Ti$_5$Te (space group Cmmm, no. 65), under 16 GPa
functional: SG4
density of states within about 0.2 eV of the Fermi level: 1.300 states/eV per atom

Ga$_5$P$_4$Bi (space group R3m, no. 160)
functional: DFT (PBEsol)
density of states within about 0.2 eV of the Fermi level: 0.139 states/eV per atom

ordered Zr$_{0.5}$Ti$_{0.5}$Se$_2$ (space group P2/m, no. 10), +1.5% (100) biaxial strain
functional: rVV10
remark: doubtful: the average over energy may be far from the value at the Fermi level itself, and can even change the other way
density of states within about 0.2 eV of the Fermi level: 0.221 states/eV per atom

Zr$_3$RuPd$_2$Al$_3$ (space group P$\bar{6}$2m, no. 189)
functional: LAK
density of states within about 0.2 eV of the Fermi level: 0.636 states/eV per atom

Al5N4 (space group R-3m)
functional: r2SCAN+D3(BJ)
density of states within about 0.2 eV of the Fermi level: 0.039 states/eV per atom

BaPdZn$_2$Si (space group I4mm, no. 107), strained +4.5% in shear between [110] and [001]
functional: DFT (PBEsol)
density of states within about 0.2 eV of the Fermi level: 0.455 states/eV per atom
energy relative to the unstrained cell: 4.459 meV/atom
shear stress: 1.623 GPa

Pd$_2$AuSn (space group Fm$\bar{3}$m, no. 225)
functional: LDA+SOC
density of states within about 0.2 eV of the Fermi level: 0.435 states/eV per atom
mean Fermi velocity: 8.513 10⁵ m/s

TaB (space group Cmcm), +1.6% biaxial strain in the (001) plane, other dimensions held
functional: WC
density of states within about 0.2 eV of the Fermi level: 0.228 states/eV per atom
mean Fermi velocity: 6.266 10⁵ m/s

BaPdAgGa (space group R3m, no. 160)
functional: DFT (PBEsol)
density of states within about 0.2 eV of the Fermi level: 0.574 states/eV per atom
mean Fermi velocity: 5.394 10⁵ m/s
shear modulus (Hill average): 20.14 GPa
Young's modulus (Hill average): 53.74 GPa
elastic constant C11: 101.7 GPa
elastic constant C12: 51.12 GPa

TaTi$_3$C$_2$N$_2$ (space group P$\bar{6}$m2, no. 187)
functional: DFT-LDA
density of states within about 0.2 eV of the Fermi level: 0.390 states/eV per atom

NbPd$_2$ (space group Immm, no. 71), under 2 GPa
functional: r2SCAN meta-GGA
density of states within about 0.2 eV of the Fermi level: 0.582 states/eV per atom
mean Fermi velocity: 5.787 10⁵ m/s

Cs$_2$KCdF$_6$ (space group C2/m, no. 12)
functional: HISS
density of states within about 0.2 eV of the Fermi level: 0.534 states/eV per atom

PdSn2 (space group Fm-3m)
functional: HSE06 hybrid DFT
density of states within about 0.2 eV of the Fermi level: 0.324 states/eV per atom
mean Fermi velocity: 11.59 10⁵ m/s
shear modulus (Hill average): 24.31 GPa
Young's modulus (Hill average): 66.74 GPa
elastic constant C11: 121.3 GPa
elastic constant C12: 70.38 GPa

SrGaP (space group P4/nmm, no. 129)
functional: HSE06 hybrid DFT
density of states within about 0.2 eV of the Fermi level: 0.145 states/eV per atom

ZrNbCO (space group P4/mmm, no. 123)
functional: HSE06 hybrid DFT
density of states within about 0.2 eV of the Fermi level: 0.310 states/eV per atom
mean Fermi velocity: 9.151 10⁵ m/s

Cu2HgSnSe3Te (space group Cm), -1% biaxial strain in the (010) plane
functional: DFT-LDA
density of states within about 0.2 eV of the Fermi level: 0.083 states/eV per atom
energy relative to the unstrained cell: 1.333 meV/atom
mean in-plane stress, positive in tension: -0.869 GPa